Simulation summary

RPBE//rev-vdW-DF2 gives the bond-breaking step H2O* → OH* + H* on bromine-precovered molybdenum (321), 7.2 Br nm⁻² (supercell area of 1.11 nm²) (remark: any barrier to entering the layer is left out) a saddle-point energy with respect to the gaseous reactant of 0.52 eV.
RPBE//rev-vdW-DF2 gives the bond-breaking step N2H4* → NH2NH* + H* on fluorine-precovered ruthenium (0001), 11.8 F nm⁻² (supercell area of 1.02 nm²) (remark: the barrier may be too high, as the path starts above the reactants' lowest state; any barrier to entering the layer is left out) a saddle-point energy with respect to the gaseous reactant of 0.56 eV.
rev-vdW-DF2 gives the reaction CH3CH2OH* → CH2CH2OH* + H* on Rh(111) precovered with 1.9 (MeCp) per nm² (1.57 nm² cell) (remark: this method missed its lab check on clean surfaces' barriers; any barrier to entering the layer is left out) a saddle-point energy with respect to the gaseous reactant of 0.10 eV.
optB88-vdW//rev-vdW-DF2 predicts that the reaction Ni(tmeda)Cl2* → Ni(tmeda)Cl* + Cl* on Ni/Si-terminated NiSi(111) precovered with 3.9 I per nm² (1.54 nm² cell, tmeda: tetramethylethylenediamine) (remark: the same calculation in rev-vdW-DF2 missed its lab check on clean surfaces' barriers; any barrier to entering the layer is left out) has a saddle-point energy with respect to the gaseous reactant of -1.46 eV.
r2SCAN+rVV10//rev-vdW-DF2 gives the reaction Al(iPr-amd)(C2H5)2* → Al(C2H5)2* + iPr-amd* on Al-terminated NiAl(100) (iPr-amd: N,N'-diisopropylacetamidinate) (remark: the same calculation in rev-vdW-DF2 missed its lab check) a saddle-point energy with respect to the gaseous reactant of -1.88 eV.
rev-vdW-DF2 predicts that the dissociation of Ir(CH2CHCH2)(CO)3* into Ir(CO)3* and CH2CHCH2* on the Ir(211) surface precovered with CH2CHCH2 at 2.2 nm⁻² (supercell area of 1.82 nm²) (remark: this method missed its lab check on clean surfaces' barriers; only an estimate, as no saddle converged) has a saddle-point energy with respect to the gaseous reactant of -2.93 eV and a ΔEa,app (covered − clean), with gas-phase reference states of 0.84 eV.
optB88-vdW//rev-vdW-DF2 gives the reaction Cu(iPr-amd)* → Cu* + iPr-amd* on Al-terminated θ-CuAl2(001) precovered with 5.5 C2H5 per nm² (1.83 nm² cell, iPr-amd: N,N'-diisopropylacetamidinate) (remark: the same calculation in rev-vdW-DF2 missed its lab check on clean surfaces' barriers; the surface itself rearranges; the layer rearranges into a higher form than its reference, and a lower one may exist) a saddle-point energy with respect to the gaseous reactant of -1.38 eV and a ΔEa,app (covered − clean), with gas-phase reference states of 2.48 eV.
optB88-vdW//rev-vdW-DF2 gives HCl(ads) → Cl(ads) + H(ads) on Al/Rh-terminated RhAl(110) with a preadsorbed Cl coverage of 6.9 nm⁻² (supercell area of 1.01 nm²) (remark: the same calculation in rev-vdW-DF2 missed its lab check on clean surfaces' barriers; any barrier to entering the layer is left out) a saddle-point energy with respect to the gaseous reactant of -0.08 eV.